{"formula": "InNi3Y2Ge4", "sg": "#115", "xc": "PBEsol", "density of states within about 0.4 eV of the Fermi level [states/eV per atom]": 0.375}
{"formula": "Ru5Pt3", "sg": "Cmm2", "case": "neutral Ru vacancy (next to 4 Pt and 8 Ru), 32-atom cell", "xc": "r2SCAN+SOC", "density of states within about 0.4 eV of the Fermi level [states/eV per atom]": 1.141}
{"formula": "beta-Ti4Bi2O11", "case": "In substitutional on Ti (site 2 of 2), 1 in 8", "xc": "HSE06", "theoretical widest gap near the Fermi level [eV]": 3.791, "theoretical gap between filled and empty levels [eV]": 0.000, "measured": "undoped Ti4Bi2O11 (monoclinic, C2/c): optical gap = 3.24 eV (powder, UV-Vis diffuse reflectance)"}
{"formula": "InSc2Y3N6", "sg": "#65", "case": "(010) surface, 21.3 Å film", "xc": "r2SCAN+D3(BJ)-ATM", "ionization energy [eV]": 3.49}
{"formula": "Au2BaP4", "sg": "#70", "xc": "LDA", "remark": "doubtful: it includes the strain energy of another functional's geometry", "energy of formation [eV/atom]": -0.41}
{"formula": "Hf3N", "sg": "#167", "case": "(10-10) surface, 8.0 Å film", "xc": "r2SCAN", "mean distance to the nearest neighbour [Å]": 2.145, "distance between the film's outermost nuclei [Å]": 6.399, "shortest distance between two atoms [Å]": 2.021}
{"formula": "FeNi3", "sg": "#123", "case": "(110) surface, 3.5 Å film", "xc": "r2SCAN", "net moment [μB/atom]": 1.39}
{"formula": "IrLa2", "sg": "#164", "case": "neutral H interstitial, 27-atom cell, La-rich", "xc": "HSE06", "remark": "doubtful: it includes the strain energy of another functional's geometry", "defect formation energy [eV]": -0.57}